With RPBE, we obtain for YScAl₂N₄ (I4̄m2) (remark: doubtful: it includes the strain energy of another functional's geometry) a mixing energy relative to YSc₃N₄ and YAl₃N₄ in the I4/mmm structure of 10.14 meV per atom.